Simulation summary

an O vacancy near the interface of orthorhombic HfO2(100) on amorphous SiO2, 5.7 Å into the amorphous SiO2 from interface 1, at a site bonded to 2 Si; r2SCAN meta-GGA (remark: one site in one model; includes a wider rearrangement of the stack; the same calculation in HSE06 missed its lab check); transition level above valence band of orthorhombic HfO2 (+2/0): 1.68 eV